Mg1 Ni1 O2 in P-3m1, no. 164 | PBEsol+U (remark: doubtful: it includes the strain energy of another functional's geometry) | ΔE relative to the P3m1 configuration 10.18 meV/atom
NbWMoC3 in P-6m2, P-6m2 order with 0% unlike pairs | DFT-PBEsol (remark: doubtful) | ΔE relative to the P3m1 configuration 10.77 meV/atom
GaInN2 in Cm | GFN1-xTB (tight binding) | ΔE relative to the P3m1 configuration -9.242 meV/atom
MgZnO2 in Pmc21 | DFT-PBE | ΔE relative to the P3m1 configuration -2.267 meV/atom
Ga1 In1 Sb2 in P1, no. 1, Cm site ordering, fraction of unlike pairs = 58% | DFT-PBEsol | ΔE relative to the P3m1 configuration -5.155 meV/atom
S1 Se3 W2 in P-6m2, no. 187 | SevenNet-l3i5+D3(BJ) (machine-learned potential) | ΔE relative to the P3m1 configuration 0.127 meV/atom
Co1 Pt1 Ru1 Si6 in P-3m1, no. 164, P-3m1 site ordering, fraction of unlike pairs = 0% | PET-OMat-S (machine-learned potential) | ΔE relative to the P3m1 configuration 15.66 meV/atom
S1 Se3 Sn2 in P-3m1, no. 164, P-3m1 site ordering, fraction of unlike pairs = 12% | DFT-r2SCAN (remark: doubtful: it includes the strain energy of another functional's geometry) | ΔE relative to the P3m1 configuration -0.100 meV/atom